| formula | theory | shortest distance across [Å] | interface dipole [eV] |
|---|---|---|---|
| C2/m CuAl(10-1) on Cmc21 Cs2S3(110) | r²SCAN+rVV10 | 2.24 | 1.01 |